First-principles data

1. tetragonal In₂SeBr₆ [I4/m, No. 87]: r²SCAN+rVV10 calculated energy band gap 1.8 eV
2. In2AlN3 [I-4m2], -0.75% biaxial strain in the (001) plane: WC calculated energy band gap 0.6 eV
3. V2MoZn [Immm]: vdW-DF-cx calculated energy band gap 0.0 eV
4. ZnHfO3 [R3c], +1.5% uniaxial strain along [1-100], other dimensions held: HISS calculated energy band gap 6.2 eV